First-principles data

amorphous Ga-Zn mixed oxide with a molar Ga-to-Zn ratio of 1:2, O atom (bonded to 4 Zn at 1.94 to 2.03 Å), sample 2, generated by quenching, no defect introduced by LAK on r2SCAN geometries (remark: such values missed their lab check; a learned potential made the glass) -> C_Q (e²qQ/h) of ¹⁷O -1.93 MHz
amorphous phase of InGaZnO4 (270 K/ps quench), In atom (bonded to 6 O; 3.86 Å from the defect) at interstitial H (charge -1; as H on metal; nearest metals Zn at 1.6 Å, In at 2.1 Å, Ga at 2.3 Å, Ga at 2.9 Å and Ga at 3.0 Å) by LAK on r2SCAN geometries (remark: such values missed their lab check, which had only other elements; a learned potential made the glass; usually not the lowest form at this charge) -> ¹¹⁵In quadrupole coupling C_Q (eQV_zz/h) -290 MHz
amorphous indium gallium zinc oxide with an atomic ratio of In:Ga:Zn = 1:3:6, O atom (bonded to 2 Ga and 1 Zn; 2.03 Å from the defect) at an O vacancy (charge +2; the missing O was bonded to 1 Ga and 2 Zn; nearest metals Ga at 1.8 Å, Zn at 2.6 Å, Zn at 3.0 Å, Zn at 3.3 Å and Zn at 3.5 Å) by LAK on r2SCAN geometries (remark: such values missed their lab check; a learned potential made the glass; includes a lasting rearrangement of the glass) -> C_Q (e²qQ/h) of ¹⁷O -5.13 MHz
amorphous SiO2 surface model (OH coverage = 4.1 nm⁻²), band of the bend of OH bonded to Si (mixed with the motion of the slab's own bonds; antisymmetric Si-O stretch of OH bonded to Si; the 2nd highest in wavenumber of 4 such; 2 modes per cell), 1.5 nm² per periodic cell by rev-vdW-DF2 (remark: not checked against measurements; one small patch, and a learned potential made the glass) -> IR band intensity per simulation cell (electric field along the surface normal) 0.2 km/mol
H2O over fluorinated m-HfO2(001) (7.6 F_br per nm²), molecular adsorption, coverage 0.95 nm⁻² by r2SCAN+rVV10 (remark: one of several forms of this termination; the surface is metastable, as it has a lower form) -> shortest bond length between an O atom of the adsorbate and an Hf atom of the surface 2.26 Å, d_min(H···O) of O-H···O hydrogen bonds, adsorbate H to acceptor 1.90 Å, largest O-H bond length change, adsorbed minus free molecule 0.025 Å
corundum-type Ga2O3, zirconium incorporated on the gallium sublattice (Zr_Ga) by HSE06 -> nearest-neighbor Zr-O distance (charge state +1) 2.00 Å, displacement of Zr from the lattice site in charge state +1 0.05 Å
gas-phase DEA reaction Ir(O)H2 + e⁻ → IrH2 + O⁻ by r2SCAN-D4//ωB97X-D3(BJ) (remark: not checked against measurements) -> thermochemical reaction threshold ΔE(0 K) 3.46 eV
SiHCH2CHCH2(ads) → SiCH2CHCH2(ads) + H(ads) on Ni-terminated δ-Ni2Si(100) (axes b < a < c) by harmonic transition-state theory on r2SCAN+rVV10//rev-vdW-DF2 (remark: the same calculation in rev-vdW-DF2 missed its lab check on barriers) -> log10 of the forward rate constant in s⁻¹ at 200 °C 11.0, log10 of the forward rate constant in s⁻¹ at 300 °C 11.5, log10 of the forward rate constant in s⁻¹ at 400 °C 11.9, 300 °C reverse rate constant per site at unit coverages, log10(k/s⁻¹) 9.8
Hf-doped InGaZnO4 (R3m, 6.25% of Zn sites, 7.7×10²⁰ cm⁻³), non-SOC calculation, crystal with distinct Ga and Zn layers, ordered array of charge-neutral dopants, undoped lattice constants from r2SCAN by r²SCAN (remark: the same calculation in HSE06 missed its lab check) -> optical effective mass along the c axis (undoped host, rigid bands, same electron concentration) 0.606 m0, m_opt,⊥c (undoped host, RBA, matched electron concentration) 0.458 m0
amorphous In-Ga mixed oxide with a molar In-to-Ga ratio of 1:2, Ga atom (bonded to 4 O and 1 H; to 5 O without the defect; 2.08 Å from the defect) at an O vacancy holding one H (charge +1; as H on metal; the missing O was bonded to 1 In and 3 Ga; nearest metals Ga at 2.1 Å, Ga at 2.1 Å, In at 2.2 Å, Ga at 2.4 Å and Ga at 3.2 Å) by LAK on r2SCAN geometries (remark: such values missed their lab check; a learned potential made the glass) -> gallium-71 quadrupolar coupling C_Q -16.4 MHz
Mo3Al (Pm-3n), titanium incorporated on the molybdenum sublattice (Ti_Mo) by r²SCAN (remark: not checked against measurements) -> ΔE_f relative to the most stable Ti site (Mo-rich limit set by E_f = 0 for a native defect) 0.67 eV, ΔE_f relative to the most stable Ti site (Al-rich limit set by E_f = 0 for a native defect) 0.00 eV, ΔE_f relative to the most stable Ti site (midpoint chemical potentials) 0.00 eV
substitutional Sc on the W site in freestanding 2H-WSe2 monolayer by HSE06 (remark: such values missed their lab check) -> (1−/2−) CTL above the VBM 1.81 eV, (1−/2−) CTL below the CBM 0.27 eV, ε(-1/-2) − E_vac -3.66 eV